[r²SCAN+rVV10] fluorinated β-Ga2O3(010), with 11.6 F per nm², top Ga atom (originally bonded to 3 F and 2 O) carrying 2 py (py = pyridine), 1.37 nm² cell (remark: a state may be metastable; crowded by its periodic images; the surface is metastable, as it has a lower form): Bader partial charge on the gallium atom = 1.98 e, total ligand charge by Bader partitioning = 0.47 e, displacement of the Ga atom toward the vacuum = 1.42 Å, smallest bond length linking the gallium atom to the surface = 1.80 Å, number of bonds anchoring the gallium atom to the surface that remain = 3
[r²SCAN+rVV10] GaF₃ in the amorphous phase, top Ga atom (originally bonded to 5 F) carrying 2 CH3 (the surface has 2 F fewer), lateral cell area of 1.39 nm² (remark: a state may be metastable; one site of one small amorphous model): Bader partial charge on the gallium atom = 1.64 e, total ligand charge by Bader partitioning = -0.55 e, displacement of the Ga atom toward the vacuum = 0.35 Å, smallest bond length linking the gallium atom to the surface = 1.90 Å, number of bonds anchoring the gallium atom to the surface that remain = 2